Formula; Space group; Theory; Remark; Bulk modulus [GPa]
orthorhombic Gd3Fe3AlGa2; Amm2, no. 38; PET-OMat-S (machine-learned potential); -; 75
tetragonal Mn2NiPd; P4/nmm, no. 129; PET-OMat-S (machine-learned potential); not the ground state; 189
trigonal MgTe; P-3m1, no. 164; r2SCAN+D3(BJ); -; 22
tetragonal MgMnSi; P4/nmm, no. 129; PBEsol; -; 102